Simulation summary

| Compound | System | Method | Remark | Result |
|---|---|---|---|---|
| α-cristobalite SiO2(101) terminated by 4.9 non-geminal single silanol groups per nm² | reaction O-H* + AlMe2Cl → O-AlMeCl* + CH4 (first ligand exchange), 1.63 nm² simulation cell | r2SCAN+rVV10 | not checked against measurements | precursor-state adsorption energy before reaction (negative = bound) -1.44 eV; reaction energy with both reactants and products at infinite separation -2.84 eV; reaction energy from separated reactants to adsorbed products, before desorption -3.00 eV; ΔE_des of the gaseous product 0.16 eV |
| m-HfO2(-111), clean surface | ligand transfer O* + CCl4 → O-CCl3* + Cl*, which hands Cl to a top Hf atom (originally bonded to 6 O), in-plane supercell area: 1.31 nm2 | HSE06-D3(BJ)//r2SCAN+rVV10 | not checked against measurements | adsorption energy of the unreacted molecule (negative = exothermic) -0.87 eV |
| 2×1-reconstructed silicon (100) surface with each dimer capped by one NH2 and one H, every NH2 at the same end along the row | reaction N-H* + GaMe3 → N-GaMe2* + CH4 (first ligand exchange), computational cell spanning 1.18 nm^2 | HSE06-D3(BJ)//r2SCAN+rVV10 with a ωB97M-V cluster correction | not checked against measurements | energy of adsorption of the unreacted species (exothermic taken as negative) -1.02 eV; E_rxn (non-interacting reactants to non-interacting products) -1.46 eV; reaction energy from isolated reactants to adsorbed products (before desorption) -1.64 eV; energy required to desorb the gaseous product 0.18 eV |
| H/4H-SiC(0001) at a coverage of one H on every surface Si site | etch step (*C)3SiF + HF(g) → (*C)2SiF2 + *CH (HF breaking the Si-C back bond), lateral cell size: 0.98 nm² | RPBE//r2SCAN+rVV10 | not checked against measurements; on the hexagonally stacked one of this polytype's two terraces | adsorption energy of the pre-reaction complex (negative if exothermic) -0.08 eV; energy of reaction (infinitely separated reactants to product) 1.41 eV |
| H/Si(001)-(2×1) with one subsurface Ge atom under the active site | reaction SiH4(g) + H* → SiH3* + H2(g) (exchange with a surface group; the molecule's Si atom gives one of its own H atoms to the leaving group, and takes the surface's) at a surface Si atom, 2.36 nm² simulation cell | RPBE//r2SCAN+rVV10 | not checked against measurements | precursor-state adsorption energy before reaction (negative = bound) 0.18 eV; reaction energy with both reactants and products at infinite separation 0.01 eV; reaction energy from separated reactants to adsorbed products, before desorption 0.06 eV; ΔE_des of the gaseous product -0.05 eV |
| fluorinated α-Al2O3 (0001) surface with an F coverage of 10.2 nm⁻² | ligand transfer F* + SiHCl(CH3)2 → Cl* + SiHF(CH3)2, which hands Cl to a top Al atom (originally bonded to 2 O and 2 F), in-plane supercell area: 1.37 nm2 | rev-vdW-DF2//r2SCAN+rVV10 | not checked against measurements; the starting site has a lower form | adsorption energy of the unreacted molecule (negative = exothermic) -0.63 eV; energy of the separated products relative to the separated reactants -0.16 eV; reaction energy from the separated reactants to the adsorbed products, before desorption -0.66 eV; energy change on desorption of the gaseous product 0.50 eV |
| Ge(100)-(2×1), with one Cl on each dimer atom | etch step (*Ge)2(*GeCl)GeCl + HF(g) → (*Ge)2GeClF + *GeHCl (HF breaking the Ge-Ge dimer bond), 1.28 nm² cell | HSE06-D3(BJ)//r2SCAN+rVV10 with a ωB97M-V cluster correction | not checked against measurements | adsorption energy of the pre-reaction complex (negative if exothermic) -0.19 eV; energy of reaction (infinitely separated reactants to product) 0.31 eV |